Calculated properties

| formula | symmetry | method | remark | result |
|---|---|---|---|---|
| ordered GaP₀.₄As₀.₆ | Imm2 | DFT-PBEsol | - | formation energy from the elements -0.35 eV/atom |
| Ag₄SiGeSe₆ | Cm | vdW-DF3-opt1 | doubtful: it includes the strain energy of another functional's geometry | formation energy from the elements -0.14 eV/atom |
| half-Heusler ScPdSb | F-43m | DFT-PBEsol | - | formation energy from the elements -1.07 eV/atom |
| Sc2PdAg | P4/mmm | r²SCAN+rVV10 | - | atomic volume 18.8 Å^3/atom |